First-principles data

PBE0-D3(BJ) run on gas-phase reaction SiMe3(SMe) → SiMe3 + SMe finished: Si-L bond length in the reactant (L = leaving ligand, bound through S) = 2.146 Å, overall Wiberg-Mayer bond order between the leaving ligand and the rest of the complex = 0.93, relaxed bond force constant k_relaxed for the bond that dissociates = 229 N/m, Bader fragment charge of the leaving ligand before dissociation = -0.72 e, unrelaxed electronic dissociation energy = 376 kJ/mol